DFT results

Calculations on the etch step (*Ge)(*GeH)Ge(OH)2 + H2O(g) → (*GeH)Ge(OH)3 + *GeH (H2O breaking the Ge-Ge back bond; once the site has reacted with 1 H2O) on H/Ge(110) at a coverage of one H on every top-layer Ge atom (in-plane cell area of 1.36 nm²) with transition-state theory on rev-vdW-DF2//r²SCAN+rVV10 (remark: r2SCAN+rVV10 missed its lab check on barriers) yield a log10 of the elementary-step rate per free surface site in s⁻¹ from the gas at p = 1 Torr and T = 25 °C of -6.4, a log10 of the elementary-step rate per free surface site in s⁻¹ from the gas at p = 1 Torr and T = 250 °C of -2.4, a log10 of the elementary-step rate per free surface site in s⁻¹ from the gas at p = 1 Torr and T = 600 °C of -0.1, a log10 k (k in s⁻¹, reaction from the adsorbed state, 25 °C) of -2.7, a log10 k (k in s⁻¹, reaction from the adsorbed state, 250 °C) of 4.0 and a log10 k (k in s⁻¹, reaction from the adsorbed state, 600 °C) of 7.6.

Calculations on the reaction O-WF5* + MeNH2 → O-WF4(NHMe)* + HF (co-reactant's ligand exchange; following O-H* + WF6 → O-WF5* + HF; the grafted W is bonded to one O of the surface) on α-cristobalite SiO2(101) with 4.9 single silanols per nm² (1.63 nm² cell) with transition-state theory on RPBE//r²SCAN+rVV10 (remark: r2SCAN+rVV10 missed its lab check on barriers; a higher saddle may lie on the way) yield a common logarithm of the reaction rate in s⁻¹ per open site under 1 Torr of reactant gas at 100 °C of -6.8, a common logarithm of the reaction rate in s⁻¹ per open site under 1 Torr of reactant gas at 200 °C of -5.2, a common logarithm of the reaction rate in s⁻¹ per open site under 1 Torr of reactant gas at 300 °C of -4.1 and a common logarithm of the reaction rate in s⁻¹ per open site under 1 Torr of reactant gas at 400 °C of -3.3.